Calculated properties

Calculations on YRhCuAu [Pmmm] with DFT-r2SCAN yield an Y 4d partial density of states at the Fermi level per eV per Y atom of 0.093, a Rh 4d partial density of states at the Fermi level per eV per Rh atom of 0.058, a Cu 3d partial density of states at the Fermi level per eV per Cu atom of 0.033 and an Au 5d partial density of states at the Fermi level per eV per Au atom of 0.019.